Simulation summary

ReTiSe₄ (space group Cmmm, No. 65) was studied in r2SCAN, where its formation enthalpy equals -0.52 eV atom⁻¹.
Within r2SCANh, B2S2O9 (space group C2) (+0.5% biaxial strain in the (001) plane) is found to have a calculated smallest valence-to-conduction band gap at the same k-point of 9.147 eV.
Within MACE-MPA-0 (machine-learned potential), Pt2GaS3 (space group Cm) is found to have a min. optical phonon freq. at Γ (imag. as negative) of 48.87 1/cm.
Within PBEsol, NiCuAl (space group Imma, No. 74) is found to have a density of 6.744 g/cm3, an average nearest-neighbour interatomic distance of 2.460 Å, an a of 4.598 Å, a b-axis length of 4.827 Å, a c of 6.622 Å and an average distance from the Ni site to its 6 nearest neighbors of 2.371 Å.